DFT results

Formula & Space group & Theory & Remark & SrBiF$_{5}$–CaBiF$_{5}$ mixing energy (C2/c endmembers as reference) [meV per atom] \\
\hline
SrCaBi$_{2}$F$_{10}$ & C2 & HSE06 hybrid DFT & doubtful: it includes the strain energy of another functional's geometry & 2.232 \\